DFT results

- LaScO3 in P63/mmc, +3% uniaxial strain along [0001]: MACE-MPA-0 (machine-learned potential) strain energy Es 5.739 meV atom⁻¹, uniaxial stress (tension positive) 3.958 GPa
- Ga₅Al₃As₄Sb₄ in Cm: DFT (PBE) (remark: doubtful: it includes the strain energy of another functional's geometry) heat of formation -0.22 eV per atom
- Mg₂SnSiN₄ in I4̄, +0.75% strain applied along the [100] axis: DFT (LDA) volume per atom 12.0 Å³ per atom
- Sr₄MgTi₃O₁₀ in I4/mmm: DFT (PBE) net spin moment 0.05 μB/atom
- indium monotelluride (InTe) in I4/mcm, +3% biaxial strain parallel to (001): DFT (PBE) (remark: without LO-TO splitting) ω_max(Γ) 176 cm-1
- BiGaO3 in Pm-3m: SevenNet-l3i5 (machine-learned potential) heat of formation -1.31 eV per atom
- In₄N₂PSb in Cm, +2% biaxial strain parallel to (001): DFT (r2SCAN) lattice constant a 13.84 Å, lattice parameter b 3.893 Å, cell length c 6.797 Å, ρ 5.893 g/cc, average nearest-neighbour interatomic distance 2.318 Å, minimum distance from Sb to its nearest neighbors 2.723 Å
- GeSiO4 in P21/c, -1% uniaxial strain along [100]: DFT (LDA) theoretical Eg (direct) 2.813 eV